Computed values

We ran r2SCAN+rVV10 on Ba2Sb2Se5 (P-3m1) and found that its mass per unit volume is 5.47 g/cm³, its energy above the convex hull of competing phases is 153 meV/atom and its crystal binding energy relative to isolated atoms is 3.73 eV per atom.

We ran DFT-r2SCAN on ScB3C3 (Pm-3n, No. 223) and found that its volume per atom is 7.5 Å³/atom.

When NaPuF4 (P3, No. 143) is calculated with DFT-r2SCAN, the mass per unit volume is 7.10 g/cm³, the energy above the convex hull of competing phases is 12 meV/atom and the crystal binding energy relative to isolated atoms is 5.07 eV per atom.

We ran DFT-r2SCAN on Fe4Mo2O13 (R-3, No. 148) and found that its formation energy from the elements is -1.70 eV per atom.

We ran DFT-r2SCAN on IrAlSi (P4/nmm) and found that its net magnetic moment μ is 0.00 μB per atom.

We ran DFT-r2SCAN on Gd2Ir3PtSi4 (P-4m2, No. 115) and found that its mass per unit volume is 11.97 g/cm³, its energy above the convex hull of competing phases is 36 meV/atom, its crystal binding energy relative to isolated atoms is 6.49 eV per atom and its Fermi-level density of states is 0.41 per eV per atom.

We ran DFT-r2SCAN on Ba3Er4O9 (R32, No. 155) and found that its mass per unit volume is 7.69 g/cm³ and its energy above the convex hull of competing phases is 11 meV/atom.

We ran r2SCAN+rVV10 on In(OH)2F (Cc, No. 9) and found that its mass per unit volume is 4.53 g/cm³ and its crystal binding energy relative to isolated atoms is 4.02 eV per atom.